Calculated properties

At the ωB97M-V//r²SCAN+rVV10 level, the reaction Hf* + 4 F* + 2 CO(g) → Hf vacancy + HfF4(CO)2(g) at a top Hf atom (originally bonded to already come out onto the surface, 6.3 Å from its site, and has 6 F) on fluorine-terminated m-HfO2(-111) with a F surface density of 18.3 nm⁻² (rebuilt surface, 1.31 nm² simulation cell) (remark: not checked against measurements; the surface has many rebuilt forms, and lower ones may exist; the surface is metastable, as it has a lower form) shows a ΔE_rxn per atom removed (overall reaction) of 2.39 eV.
According to HSE06 + transition-state theory with r²SCAN prefactors, oxygen vacancy (V_O) in amorphous indium gallium zinc oxide with In:Ga:Zn = 2:1:3 (structure 7, 162 atoms per cell) (remark: a learned potential made the glass; not checked against measurements) has a log10 of the defect diffusion coefficient in cm²/s for charge state +2 at 100 °C of -20.2, a log10 of the defect diffusion coefficient in cm²/s for charge state +2 at 200 °C of -16.1, a log10 of the defect diffusion coefficient in cm²/s for charge state +2 at 300 °C of -13.5 and a log10 of the defect diffusion coefficient in cm²/s for charge state +2 at 400 °C of -11.6.
At the RPBE ΔSCF on r²SCAN+rVV10 geometries level, an N atom (bonded to 2 H and C) of gaseous methylamine (MeNH2) (in the isolated-molecule limit) shows a N 1s binding energy (referenced to the vacuum level, calibrated to one measured line) of 405.08 eV and a N 1s core-level shift with respect to N bound to 3 H atoms in gaseous NH3 of -0.44 eV.
At the r²SCAN+rVV10//rev-vdW-DF2 level, Al(C2H5)2* on Al/Ni-terminated NiAl(110) (remark: the same calculation in rev-vdW-DF2 missed its lab check) shows an E_f [reference phases: Al(s), CH4(g), H2(g)] of 1.78 eV.
At the r²SCAN+rVV10 level, the band of the antisymmetric Hf-O stretch of O bonded to three Hf (mixed with the skeletal bend at Hf bonded to seven O; the 3rd highest in wavenumber of 3 such; one mode per cell) at the reacting site after the step O-H* + HfCl4 → O-HfCl3* + HCl on hydroxylated monoclinic HfO2(001) slab carrying 7.6 bridging OH groups per square nanometer (computational cell 1.1 nm² in area) (remark: not checked against measurements; the product may have lower forms; less sure, as it couples to atoms that were held) shows an infrared intensity per cell for polarization perpendicular to the surface of 1.2 km/mol.
According to transition-state theory on optB88-vdW//r²SCAN+rVV10, HfI4 adsorbed on a full inhibitor layer of (dimethylamino)trimethylsilane (bound by SiMe3(NMe2) + H* → SiC3H9* + C2H7N; 2.8 per nm²) on amorphous SiO2 with 4.1 OH per 100 Å² of surface (1.45 nm² slab cell, gas phase at 10 Pa) (remark: not checked against measurements; one patch of a glass that a learned potential made; the slab has a lower form; with estimated vibrations) has a log10(equilibrium coverage) of the molecularly adsorbed species at 250 °C, as a fraction of sites and with reactions neglected of -8.9.
At the ωB97M-V/SMD//B3LYP-D4 with 12 explicit outer waters level, aqueous [CeF3(H2O)3] (octahedral, doublet) shows a total IAO charge of the explicit outer hydration shell of 0.14 e.
According to r²SCAN+rVV10 with spin–orbit coupling, an adatom of F on free-standing monolayer 1T-ZrS2 (remark: depends on the cell's size; the same atoms are lower as another defect; such values missed their lab check) has an E(+2/+1) - E_VBM of -0.81 eV, an E_CBM - E(+2/+1) of 2.31 eV and an ε(+2/+1) − E_vac of -7.57 eV.
According to HSE06 at r²SCAN's lattice, a C_i center in β-Si3N4 (charge +4, Cs symmetry, local vibrational mode: the highest of 2, mainly a stretch of N-C) has a wave number within the harmonic approximation of 1496 cm^-1.
At the HSE06 level, silicon atom replacing molybdenum in a free-standing 2H-MoSe2 monolayer (remark: not checked against measurements) shows a formation energy when neutral (from diamond-structure Si and bcc Mo) of 3.96 eV.
According to BEEF-vdW on rev-vdW-DF2 geometries, an ordered monolayer of the alcohol C12H26O (R-OH → RO* + ½ H2, R = dodecyl) on bare (110)-oriented tungsten surface (surface density 4.04 molecules per nm², 2 in each cell) (remark: not checked against measurements) has a ΔE_rxn per molecule (vs uncoated surface + gas, negative if favourable) of -2.00 eV and a WF of the uncoated surface of 5.05 eV.
According to LAK ΔSCF on r²SCAN geometries, a metal with a share of the trapped electrons at an O vacancy holding one H (charge -1; with two electrons trapped on metals) in amorphous In-Ga-Zn oxide (In:Ga:Zn = 1:3:2) (remark: not checked against measurements; a learned potential made the glass; without the cell's charged background, about 0.2 eV higher per unit of positive charge; most sites may ionize in a larger cell; some sites include a lasting rearrangement of the glass; most sites are probably less stable than at charge +1) has a ΔEB(Zn 2p) relative to the Zn average in the defect-free film (mean of 5 sites where the atom is Zn) of -0.30 eV, a minimum Zn 2p core-level binding-energy shift over 5 Zn sites (relative to the Zn mean in the defect-free film) of -0.91 eV and a Zn 2p chemical shift with respect to the average Zn 2p binding energy in the defect-free film, highest of 5 sites where that atom is zinc of 0.27 eV.